Simulation summary

Compound & Space group & System & measured & Theory & Remark & Result \\
\hline
MgPt2SrTi & I-4m2, no. 119 & - & - & DFT (PBEsol) & - & resistivity times mean free path, ρλ (in the basal plane) 16.77 10⁻¹⁶ Ω m²; resistivity times mean free path, ρλ (along c) 24.34 10⁻¹⁶ Ω m²; Poisson's ratio (Hill average) 0.364; longitudinal speed of sound in a polycrystal 3.889 km/s; transverse speed of sound in a polycrystal 1.799 km/s; elastic Debye temperature 219.8 K \\
VZn3Ga3 & R-3m & - & - & r2SCAN+SOC & - & formation energy -0.12 eV/atom \\
Mn2GaGe & Fm-3m & - & - & hybrid DFT (HSE06) & - & net magnetic moment 2.15 μB/atom \\
AgMg4Rb3Sb4 & I4mm, no. 107 & - & - & DFT (r2SCAN) & - & formation energy -0.56 eV/atom \\
BaNb2O6 & C2/m & -1.6% uniaxial strain along [001] & - & HISS+SOC & without LO-TO splitting & highest zone-center phonon frequency 906 cm-1 \\
In2AlGaP2Sb2 & Cm & -1.6% biaxial strain in the (010) plane & - & PET-MAD-S 1.6 (machine-learned potential) & - & lowest optical phonon at the zone centre (negative if imaginary) 43.64 cm⁻¹ \\
Al4N3P & P-43m, no. 215 & - & - & DFT (PBEsol) & - & shear modulus (Hill average) 81.91 GPa; Young's modulus (Hill average) 208.9 GPa; highest zone-centre vibration of the computed cell 564.8 cm⁻¹; energy of mixing from AlP and AlN in the F-43m structure 269.6 meV/atom; Poisson's ratio (Hill average) 0.275; Vickers hardness (empirical estimate) 12.37 GPa \\
GeSe2 & I-42d, no. 122 & - & GeSe2 (amorphous): optical gap = 2.24 eV (298 K, approximate) & DFT (PBEsol) & - & computed band gap 1.34 eV \\
Cu2InMnSe4 & I-42m, no. 121 & - & - & r2SCAN+rVV10 & - & net magnetic moment 0.50 μB/atom \\
Au3In & Pmm2 & - & - & MS-PBEl & - & formation energy -0.12 eV/atom \\
Te2V & P-3m1, no. 164 & - & - & rVV10 & without LO-TO splitting & highest zone-center phonon frequency 248 cm-1 \\
RuAl7 & P4/mmm & - & - & PET-OMAD-S (machine-learned potential) & - & shear modulus (Hill average) 38.92 GPa; Young's modulus (Hill average) 103.7 GPa; elastic constant C11 157.9 GPa; elastic constant C12 78.77 GPa; elastic constant C13 71.85 GPa; elastic constant C33 167.3 GPa \\